DFT results

Calculations on the reaction C2H5O* → C2H5* + O* at a full inhibitor layer of ethanol (bound by EtOH → C2H5O* + ½ H2; 5.9 per nm²) on clean (110) surface of molybdenum (1.54 nm² surface unit cell) with r2SCAN+rVV10 (remark: this method missed its lab check on layers' densities and losses; the products may lie far above their lowest places; the reference surface relaxed to a lower form) yield a reaction energy before product desorption of -0.83 eV.

With transition-state theory on optB88-vdW//r2SCAN+rVV10, we obtain for the reaction [C6H6N]* + Ru(acac)2(CO)2 → [C6H6N]Ru(acac)2(CO)* + CO (Ru(acac)2(CO)2 = bis(acetylacetonato)dicarbonylruthenium) at a full inhibitor layer of aniline (bound by aniline → C6H6N* + ½ H2; 4.5 per nm²) on clean TiN(100) surface (at a gas pressure of 10 Pa, in a 1.78 nm² simulation cell) (remark: not checked against measurements; from a constrained structure, not a true saddle; with estimated vibrations) a log10(k/s⁻¹) from the adsorbed state at 250 °C of -47.1.

Calculations on the reaction Ti(NMe2)4 → Ti(NMe2)3* + NMe2* (Ti(NMe2)4 = tetrakis(dimethylamido)titanium) on amorphous RuO2 film on Ru(0001) bearing 3.8 OH/nm² (model of the native oxide on Ru) (1.57 nm² surface unit cell) with rev-vdW-DF2//r2SCAN+rVV10 (remark: r2SCAN+rVV10 missed its lab check on barriers; includes a change of the surface's moments; includes a rearrangement of the surface; its electronic state is in doubt; one patch of a glass that a learned potential made; other bonds change too) yield an activation energy from the adsorbed state of 1.56 eV.

With transition-state theory on HSE06-D3(BJ)//r2SCAN+rVV10, we obtain for the reaction O-H* + MoF6 → O-MoF5* + HF (with that O pulled off the surface) on hydroxyl-covered (-111) face of monoclinic-phase HfO2 with 2.3 singly coordinated and 2.3 bridging OH species per nm² (at a gas pressure of 10 Pa, in a 1.31 nm² simulation cell) (remark: r2SCAN+rVV10 missed its lab check on sticking probabilities; a lower path may exist; with estimated vibrations) a log10(k_−1/s⁻¹) for the reverse step at 250 °C of 8.8 and a log10 of the reaction probability per surface collision at 250 °C of 0.0.